DFT results

HSE06 on r²SCAN geometries gives an O atom (bonded to 3 Ga; 2.83 Å from the defect) at an O vacancy holding one H (charge -1; as H on metal; the missing O was bonded to 3 Ga; nearest metals Ga at 1.4 Å, Ga at 1.7 Å, Ga at 2.1 Å, Ga at 3.1 Å and Ga at 3.5 Å) in amorphous Ga2O3 (remark: such values missed their lab check; a learned potential made the glass; metals trap two of the electrons) an oxygen-17 quadrupolar coupling C_Q of 5.20 MHz.
HSE06 on r²SCAN geometries predicts that an O atom (bonded to 1 In, 1 Ga and 2 Zn; 2.75 Å from the defect) at interstitial H (charge -1; as a hydroxyl; nearest metals In at 2.4 Å, In at 2.6 Å, Zn at 2.6 Å, Zn at 2.8 Å and Ga at 2.9 Å) in a-InGaZnO4 cooled at a rate of 270 × 10¹² K/s (remark: such values missed their lab check; a learned potential made the glass; it may ionize in a larger cell; metals trap two of the electrons, and in HSE06 such forms are almost never as stable as charge +1; includes a lasting rearrangement of the glass) has an oxygen-17 quadrupolar coupling C_Q of -2.55 MHz.
LAK on r²SCAN geometries gives an O atom (bonded to 4 In; 3.81 Å from the defect) at interstitial H (charge -1; as H on metal; nearest metals In at 1.8 Å, In at 2.8 Å, Zn at 2.9 Å, Ga at 3.2 Å and In at 3.2 Å) in amorphous In-Ga-Zn oxide (In:Ga:Zn = 10:1:1) (remark: such values missed their lab check; a learned potential made the glass; usually not the lowest form at this charge; includes a lasting rearrangement of the glass) an oxygen-17 quadrupolar coupling C_Q of 1.66 MHz.
DFT (r2SCAN) predicts that an O atom (bonded to 1 In and 2 Ga; 2.57 Å from the defect) at interstitial H (charge -1; as H on metal; nearest metals In at 1.9 Å, In at 2.0 Å, Ga at 2.7 Å, In at 3.1 Å and Zn at 3.2 Å) in amorphous In-Ga-Zn oxide (In:Ga:Zn = 2:3:1) (remark: such values missed their lab check; a learned potential made the glass; usually not the lowest form at this charge; includes a lasting rearrangement of the glass) has an oxygen-17 quadrupolar coupling C_Q of 5.28 MHz and an asymmetry parameter of the nuclear quadrupole interaction of 0.63.